Computed values

rutile stannic oxide, tantalum substituting for tin, charge state +1; PBEsol; on-site force constant of Ta (softest direction) 20.4 eV/Å²; on-site force constant of Ta (intermediate direction) 25.3 eV/Å²; on-site force constant of Ta (stiffest direction) 33.5 eV/Å²